Calculated properties

Task: estimate the r2SCAN result for the (001) surface of FeSi-type OsSi (P213) (7.2 Å film).
Answer: surface energy 2.8 J/m²